Task: estimate the RPA@PBEsol on r2SCAN+rVV10 geometries result for a MoS2 monolayer covered by a parallel-oriented WS2 monolayer in AbA CaC registry (stacking written from the bottom layer up, anion sites capitalized, lattice mismatch fully accommodated by strain) (remark: not checked against measurements; sensitive to the layer spacing, which this method didn't relax).
Answer: total energy relative to the AbA BcB configuration -0.71 meV per unit cell